DFT results

tetragonal SrTiO3 (space group I4/mcm, No. 140), Os substitutional on Ti (Os_Ti), charge -1, spin 1/2, about C4h symmetry, nucleus: Ti with 6 O at 1.85 to 2.02 Å, 3.87 Å from the atom with the most spin, mean of 2 alike
functional: HSE06
remark: hardly checked against measurements for such a metal; some of the distortion may be the host's own
smallest-magnitude principal value of the ⁴⁷Ti hyperfine tensor: -0.28 MHz
⁴⁷Ti hyperfine matrix eigenvalue with the second-largest absolute value: -0.75 MHz
⁴⁷Ti principal hyperfine coupling constant (largest in magnitude): -0.75 MHz
core contribution to A_iso(⁴⁷Ti): -1.31 MHz

β-Ga2O3 (space group C2/m, No. 12), H–Ti defect pair (H_i–Ti_Ga), charge +1, spin 1/2, on the Ga site with 6 O at a mean 2.00 Å, about C1 symmetry, nucleus: Ti with 6 O at 1.95 to 2.21 Å, part of the defect and with the most spin
functional: HSE06
remark: transition-metal guests' couplings missed their lab check; much of the isotropic part may be the PAW potential's error; the orbital term is left out, and may be large
smallest-magnitude principal value of the ⁴⁷Ti hyperfine tensor: 24.9 MHz
⁴⁷Ti hyperfine matrix eigenvalue with the second-largest absolute value: 29.5 MHz
⁴⁷Ti principal hyperfine coupling constant (largest in magnitude): 80.7 MHz
core contribution to A_iso(⁴⁷Ti): 61.4 MHz

HfSiO4 (space group I4_1/amd, No. 141), Ti–B defect pair (Ti_Hf–B_Si), charge 0, spin 1/2, about Cs symmetry, nucleus: Ti with 8 O at 1.98 to 2.28 Å, part of the defect, 2.03 Å from the atom with the most spin
functional: HSE06
remark: transition-metal guests' couplings missed their lab check; a lower, rearranged state exists; much of the isotropic part may be the PAW potential's error; the orbital term is left out, and may be large
smallest-magnitude principal value of the ⁴⁷Ti hyperfine tensor: 3.06 MHz
⁴⁷Ti hyperfine matrix eigenvalue with the second-largest absolute value: 3.34 MHz
⁴⁷Ti principal hyperfine coupling constant (largest in magnitude): 3.84 MHz
core contribution to A_iso(⁴⁷Ti): -2.05 MHz